DFT results

1. orthorhombic Mo6B5 (Amm2, No. 38): DFT (PBEsol) calculated energy gap 0.0 eV
2. orthorhombic BeRuSi (Fdd2, No. 43), start: r²SCAN: GW (G0W0 from r²SCAN) calculated energy gap 1.2 eV
3. monoclinic Ni3Cd2O8 (C2/m, No. 12): r²SCAN+U calculated energy gap 0.9 eV
4. Re2MnCuSi5 (Imm2): DFT (r2SCAN) calculated energy gap 0.4 eV
5. KMgHF2 (Pmma): hybrid DFT (HSE06) calculated energy gap 6.2 eV
6. monoclinic Bi2Te3·4H2O (Cm, No. 8): hybrid DFT (HSE06) calculated energy gap 1.5 eV
7. LiPt5Cu2Zn2H2 (P4/mmm): DFT (PBEsol) calculated energy gap 0.0 eV
8. orthorhombic Be7SiN6 (C222, No. 21): DFT (r2SCAN) calculated energy gap 3.8 eV
9. rhombohedral MoTeO6 (R-3, No. 148): hybrid DFT (HSE06) calculated energy gap 3.0 eV
10. Sr7CaIr2O12 (R32): hybrid DFT (HSE06) calculated energy gap 1.4 eV
11. WO3 (P31m): DD-r²SCANH with spin-orbit coupling calculated energy gap 4.1 eV [lab value: WO3 (phase not stated): band gap 2.7 eV (indirect, approximate)]
12. ZrCoSb (P63mc): hybrid DFT (HSE06) calculated energy gap 0.0 eV
13. tetragonal Mg2La3 (I4/mmm, No. 139): DFT (r2SCAN) calculated energy gap 0.0 eV
14. cubic InMg (Fd-3m, No. 227): DFT (r2SCAN) calculated energy gap 0.0 eV
15. Th2NpO6 (P-3m1): r²SCAN+U calculated energy gap 1.9 eV
16. tetragonal CdBi2O4 (P4_2/mbc, No. 135): hybrid DFT (HSE06) calculated energy gap 3.8 eV
17. K3TaNb2B6O18 (Pc): DD-r²SCANH with spin-orbit coupling calculated energy gap 6.8 eV
18. rhombohedral InMgBaLiTe3 (R3m, No. 160): hybrid DFT (HSE06) calculated energy gap 1.7 eV
19. orthorhombic Ga2OSe2 (Cmc2_1, No. 36): hybrid DFT (HSE06) calculated energy gap 3.2 eV
20. orthorhombic Al2MgSiP4 (Pmc2_1, No. 26): DD-r²SCANH calculated energy gap 2.8 eV
21. rhombohedral GaAcO3 (R-3c, No. 167): r²SCANh calculated energy gap 4.8 eV
22. monoclinic PdFeNaO4 (P2/m, No. 10): r²SCAN+U calculated energy gap 1.5 eV
23. monoclinic Mg3GeSbN5 (P2_1, No. 4): hybrid DFT (HSE06) calculated energy gap 2.8 eV
24. hexagonal SiAs2O7 (P6_3/m, No. 176): hybrid DFT (HSE06) calculated energy gap 5.5 eV
25. rhombohedral Al3Be4Ag2NaO10 (R-3m, No. 166): hybrid DFT (HSE06) calculated energy gap 3.6 eV
26. hexagonal xenon difluoride (P6_3/mmc, No. 194): HSE06+D3 calculated energy gap 5.0 eV
27. orthorhombic BeZn2Te3 (Imm2, No. 44): hybrid DFT (HSE06) calculated energy gap 2.8 eV
28. tetragonal Bi2Mg5Sb8 (I4_122, No. 98): hybrid DFT (HSE06) calculated energy gap 1.2 eV
29. hexagonal SiC3 (P6_3mc, No. 186): hybrid DFT (HSE06) calculated energy gap 1.5 eV
30. Cs4NbInP4 (I222): hybrid DFT (HSE06) calculated energy gap 1.6 eV
31. TiSi31C32 (P-43m): hybrid DFT (HSE06) calculated energy gap 2.3 eV
32. K2I4O11 (C2/c): hybrid DFT (HSE06) calculated energy gap 5.2 eV